First-principles data

Within TASK, a S substitutional on O in CuBaO6I (space group P312) (16.7% S-doped) is found to have a net spin moment of the cell of 2 μB and a largest spin moment on one atom of 0.844 μB.
Within r2SCAN+rVV10, a neutral Ca interstitial in calcium iodide (space group R-3m) (36 atoms per supercell) is found to have a net spin moment of the cell of 0.000 μB and a largest spin moment on one atom of 0.000 μB.
Within r2SCAN, In4FeTi7N4 (space group P-3m1) (middle pair) (remark: doubtful) is found to have a net spin moment of the cell of 5.534 μB.
A Ba substitutional on Rb (6-fold site) in RhRb3H6 (space group Fm-3m) (1 out of 12) was studied in TM (remark: doubtful), where its net spin moment of the cell equals 0.333 μB and its largest spin moment on one atom equals 0.043 μB.
Within PBEsol, a Zr substitutional on Bi in AgP2BiS6 (space group P-1) (1 out of 4) is found to have a net spin moment of the cell of 1 μB and a largest spin moment on one atom of 0.379 μB.
A K substitutional on Cs in MoCs2Cl4Br2 (space group I4/mmm) (1 out of 8) was studied in r2SCAN, where its net spin moment of the cell equals 8 μB and its largest spin moment on one atom equals 1.500 μB.
Within r2SCAN+D3(BJ), a neutral H interstitial in ZnBeTe2 (space group P-4m2) (32 atoms per supercell) is found to have a net spin moment of the cell of 1 μB and a largest spin moment on one atom of 0.148 μB.
A P substitutional on O in anticotunnite lithium oxide (12.5% P-doped) was studied in PBEsol (remark: doubtful: the cell isn't fully relaxed), where its net spin moment of the cell equals 0.941 μB and its largest spin moment on one atom equals 0.384 μB.
Within r2SCAN, a vanadium substitutional on Ti in ordered BaZr0.5Ti0.5O3 (space group Fm-3m) (1 out of 4) is found to have a net spin moment of the cell of 1 μB and a largest spin moment on one atom of 0.851 μB.
Within HSE06, a P substitutional on Se in ZnBe3S3Se (space group R3m) (1 out of 4) (remark: doubtful) is found to have a net spin moment of the cell of 0.000 μB and a largest spin moment on one atom of 0.000 μB.
Within PBEsol, As substituting for O (site 1 of 3) in Ta2O5 (space group Pmmn) (2.5% As) is found to have a net spin moment of the cell of 1 μB and a largest spin moment on one atom of 0.427 μB.
Within r2SCAN, a neutral Pd vacancy in K2PdO2 (space group Cmc21) (30-atom cell) is found to have a net spin moment of the cell of 2 μB and a largest spin moment on one atom of 0.357 μB.